Simulation summary

Formula  Symmetry  System  Functional  Remark  Result
an extra Na atom in amorphous Al3O3N  -  Fermi level at mid-gap  r2SCAN  not checked against measurements; a learned potential made the glass  charge state with the lowest formation energy 1 e
amorphous Ga-Zn oxide (Ga:Zn = 1:5)  -  Zn atom (neighbours O at 1.89, 1.93 and 1.99 Å; H at 1.81 Å; nearest metal Zn at 3.01 Å; 1.76 Å from the defect) at an O vacancy holding one H (charge -1; as H on metal; the missing O was bonded to 4 Zn; nearest metals Zn at 1.8 Å, Zn at 1.8 Å, Zn at 2.2 Å, Zn at 2.7 Å and Zn at 3.3 Å)  HSE06 ΔSCF on r2SCAN geometries  not checked against measurements; a learned potential made the glass; metals trap two of the electrons, and in HSE06 such forms are almost never as stable as charge +1; without the cell's charged background, about 0.2 eV higher per unit of positive charge  Zn 2p core-level binding energy shift relative to the Zn average in the defect-free film 0.29 eV
clean β-Si₃N₄(0001) slab  -  band of the antisymmetric C-H stretch of CH3 bonded to C (6 modes per cell) at the reacting site after the step Hf(NEtMe)4 → Hf(NEtMe)3* + NEtMe*, 1.5 nm² cell  PBEsol  the product may have lower forms  average length of the bonds undergoing the stretching vibration 1.103 Å
cleavage of the Si–O bond in Si(CH₃)₂F-OSiH₃, a molecular model of low-k organosilicate glass, by aqueous H₃PO₄  -  3 further explicit waters, etchant at 1 mol/L, associative path  LC-ωPBE-D3(BJ)/SMD//B3LYP-D4  this method missed its lab check  ΔG‡(25 °C, largest rise from reactants or any earlier minimum) 86.0 kJ mol⁻¹; common logarithm of the transition-state theory (TST) rate per bond per second in 1 molar etchant at 25 °C -2.3
Ni(Me-amd)2 adsorbed on Ni/Si-terminated NiSi(111) precovered with 2.6 Si per nm²  -  1.54 nm² cell, Me-amd: N,N'-dimethylacetamidinate  RPBE//rev-vdW-DF2  the same calculation in rev-vdW-DF2 missed its lab check on clean surfaces; the surface itself rearranges  adsorption energy ΔE_ads (exothermic negative) -1.64 eV; adsorption energy difference from the bare surface (positive if weaker) 0.71 eV
perovskite-phase SrHfO₃ with 1 gallium substituted for hafnium and 1 hydrogen interstitial for every 8 formula units  -  lowest arrangement found, stress-free, space group P1, pseudocubic axes a ≤ b ≤ c, single domain at 0 K and fixed strain  r2SCAN+rVV10 with PBEsol's Born charges and ε∞  not checked against measurements  ΔD/(ε_0 ΔE) along c between E = ±1 MV/cm 28.8; field-induced polarisation along c at 1 MV/cm, stiffer sense 2.46 μC/cm²; charged energy density at 1 MV/cm along c, in the less polarisable sense 1.23 J/cm³; ΔP_c at 1 MV/cm (E ∥ c, softer sense) 2.47 μC/cm²; energy storage density at 1 MV/cm in the softer direction along the c axis 1.23 J/cm³
dehydrated a-SiO₂ surface carrying free OH groups (1.4 per nm²) alongside strained, exposed Si atoms  -  C atom (bonded to 4 C) of intact adsorbed tBuCOOH, coverage 0.69 per nm²  PBEsol ΔSCF on r2SCAN+rVV10 geometries  its lab check passed, but had no case like this; one small patch, and a learned potential made the glass; the surface is metastable, as it has a lower form; at best metastable, as a reacted form is lower  carbon 1s ionisation energy referred to the adsorbate-free surface's vacuum level after calibration against a single measured line 292.09 eV
titanium (Ti)  P6₃/mmc  Re substituting for Ti at the I2 intrinsic stacking fault on (0001)  r2SCAN  not checked against measurements; a lower structure may be missing  segregation energy at the site closest to the fault plane (negative = bound) -0.178 eV
180° domain wall on the (110) plane in tetragonal BaTiO₃  -  at -2.5% biaxial strain across the polar axis  HSE06 on r2SCAN+rVV10 geometries  not checked against measurements; may not be converged with the cell's length  domain-wall motion barrier per unit wall area 110.2 mJ/m²
gas-phase dissociation BCl(OtBu) → B(OtBu) + Cl  -  -  PBE0-D3(BJ)//ωB97X-D3(BJ)  not checked against measurements  bond dissociation energy (BDE) at 0 K 3.38 eV
the reaction Al(N(CH3)2)2Cl* → Al(N(CH3)2)Cl* + N(CH3)2* on Al/Co-terminated CoAl(110)  -  -  RPBE//rev-vdW-DF2  this method puts whole depositions too far uphill  reaction energy at infinite separation of the adsorbed species 0.10 eV
gas-phase bond fission of HfCl₃I yielding HfCl₂I + Cl  -  -  PBE0-D3(BJ)//ωB97X-D3(BJ)  not checked against measurements  bond dissociation energy (BDE) at 0 K 5.18 eV
O at an interstitial site in amorphous In-Zn oxide (In:Zn = 1:1 at. ratio)  -  at a site where it rests at charge 0 as a peroxide ion, with O bonded to Zn at 1.97 Å, In at 2.33 Å, In at 2.40 Å, and O bonded to In at 2.17 Å, Zn at 2.35 Å, In at 2.38 Å  HISS  a learned potential made the glass; not checked against measurements, and a related check on crystals missed; a single hole may be bound too weakly; one site in one model  (0/−) level's depth below the conduction band minimum 0.30 eV; (−/2−) level's depth below the conduction band minimum 1.35 eV; acceptor ionization energy (0/−) 2.55 eV; (−/2−) level relative to the valence band maximum 1.49 eV
a-In–Ga–Zn–O with cation ratio In:Ga:Zn = 2:1:1  -  O atom (bonded to 1 In, 1 Ga and 1 Zn; 1.55 Å from the defect) at interstitial H (charge +1; as a hydroxyl; nearest metals Ga at 2.3 Å, Zn at 2.5 Å, In at 2.7 Å, Ga at 2.7 Å and Zn at 2.8 Å)  r2SCAN  such values missed their lab check; a learned potential made the glass; the sign means little, as η is near 1  nuclear quadrupole coupling constant C_Q of ¹⁷O -2.32 MHz; EFG tensor asymmetry 0.93
dissociation of BHOC(CF₃)(CHC(CF₃)(O))* into hfac* and BH* on the Ir(211) surface  -  hfac: hexafluoroacetylacetonate  optB88-vdW//rev-vdW-DF2  the same calculation in rev-vdW-DF2 missed its lab check  activation energy from the adsorbed reactant 0.98 eV
zinc oxide (ZnO)  -  vacancy–fluorine defect pair (V_Zn–F_O), charge 0, spin 1/2, about C1 symmetry, nucleus: O with 4 Zn at 1.95 to 1.99 Å, 3.01 Å from the atom with the most spin  HSE06  -  ¹⁷O isotropic hyperfine coupling constant -4.17 MHz; oxygen-17 anisotropic hyperfine constant b, defined by A∥ = a + 2b -5.98 MHz; oxygen-17 quadrupole coupling constant (QCC) -0.65 MHz; asymmetry parameter of the electric-field-gradient (EFG) tensor 0.40; Voronoi spin population of the atom 0.032 electrons; net s-electron spin within the atom's projector augmented-wave sphere 0.001 electrons